DFT results

4H-SiC (P6$_3$mc), substitutional titanium on the silicon site next to nitrogen in an interstitial position, 4H polytype, quasi-cubic silicon site, +2 charge state, spin-1/2, approximately Cs symmetry | HSE06 | net spin on all the C atoms 0.32 electrons | net spin on all the N atoms 0.52 electrons | net spin on all the Si atoms 0.16 electrons | net spin on all the Ti atoms -0.01 electrons